Simulation summary

formula, space group, system, method, remark, result, measured
In2Al2P3As, R3m, +3% biaxial strain parallel to (0001), HSE06, -, lowest optical phonon frequency at Γ (imaginary shown as negative) 45.60 1/cm, -
Ru2Al3, I4/mmm, -1% axial strain in the [100] direction, PET-OMat-S (machine-learned potential), -, lowest optical phonon frequency at Γ (imaginary shown as negative) 142.1 1/cm, -
AlNi2, I4/mmm, -, HSE06, -, lowest optical phonon frequency at Γ (imaginary shown as negative) 195.4 1/cm, -
Y2AsBi, P4/nmm, -, PBEsol, -, lowest optical phonon frequency at Γ (imaginary shown as negative) -38.31 1/cm, -
cubic boron monophosphide, -, "+2% strain along [110], no Poisson relaxation", r2SCAN+D3(BJ)-ATM, -, lowest optical phonon frequency at Γ (imaginary shown as negative) 796.5 1/cm; one-third of the trace of the high-frequency dielectric tensor 8.759; direction-averaged n(0) 2.960, "unstrained BP (F-43m): refractive index 3.25 (at 589 nm); unstrained BP (zincblende, F-43m): electronic permittivity 8.6"
SiSn, P6_3mc, +1% biaxial strain parallel to (0001), GFN1-xTB (tight binding), -, lowest optical phonon frequency at Γ (imaginary shown as negative) 21.53 1/cm, -
In4RhCu, I422, -, PBEsol, -, lowest optical phonon frequency at Γ (imaginary shown as negative) 81.75 1/cm, -
ScW, P4/nmm, at the lattice parameters of TiW, PET-OMat-S (machine-learned potential), -, lowest optical phonon frequency at Γ (imaginary shown as negative) 139.8 1/cm, -
Zr3Cu2NiGa3, P-62m, -, PBEsol, -, lowest optical phonon frequency at Γ (imaginary shown as negative) 131.0 1/cm; phonon-limited basal-plane resistivity at 300 K 77.98 μΩ-cm; c-axis resistivity due to electron-phonon scattering at 300 K 36.98 μΩ-cm; EPC constant λ 0.266; conduction-electron mean free path at 300 K 4.810 nm, -
Ti4RhPd, P4/mmm, -3% biaxial strain parallel to (001), PBEsol, -, lowest optical phonon frequency at Γ (imaginary shown as negative) 96.82 1/cm, -
copper cyanide (CuCN), P6mm, at the lattice parameters of AuCN, PET-OMAD-S+D3(BJ) (machine-learned potential), doubtful: it relaxed to a cell whose proportions differ from the given one's by over 8%, lowest optical phonon frequency at Γ (imaginary shown as negative) 211.4 1/cm, -
Nb2Sn, Cmmm, at the lattice parameters of Hf2Sn, r2SCAN, -, lowest optical phonon frequency at Γ (imaginary shown as negative) 74.84 1/cm, -